First-principles data

crystal & space group & case & theory & E_surf [J/m²] \\
\hline
SnVRh₂ & I4/mmm & (112) surface plane, terminated by SnVRh2 over SnVRh2 & DFT (r2SCAN) & 1.5 \\
Al₆Mn & Cmcm & (110) surface plane, terminated by Al over 2 Al & DFT (r2SCAN) & 1.3 \\
ZrNbO4 & I41md & (100) surface, ending in O over ZrNbO2 & DFT (r2SCAN) & 0.9 \\
MgCaOS & Pca2₁ & (120) surface plane, terminated by CaS over MgO & DFT (r2SCAN) & 0.8 \\
Ag₃La₂Ca & P4/mmm & (103) surface plane, terminated by Ag3La2Ca over Ag3La2Ca & DFT (r2SCAN) & 0.8 \\
K2(OH)Br & P21/m & (012) surface, ending in H (out of KHBr) over O, K, KBr (out of KHBr) and KHBr & DFT (r2SCAN) & 0.3 \\
Bi₂AuLa & P4/nmm & (100) surface plane, terminated by Bi2AuLa over Bi2AuLa & r2SCAN+rVV10 & 0.9 \\
Ba₃Nb₂O₁₈P₄ & P-1 & (010) surface plane, terminated by a half layer of BaO₂ over O & DFT (r2SCAN) & 0.6 \\
L21 GaPd₂Sc & - & (100) surface plane, terminated by a half layer of Pd over ScGa & DFT (r2SCAN) & 1.6 \\
zircon-type ZrSiO₄ & - & (100) surface plane, terminated by O over ZrSiO₂ & DFT (r2SCAN) & 1.1 \\
MoSc₆O₁₂ & R-3 & (10-11) surface plane, terminated by 2 O over Sc & DFT (r2SCAN) & 1.4 \\
Sc4S & R-3m & (01-15) surface, ending in Sc over Sc2S & DFT (r2SCAN) & 0.9 \\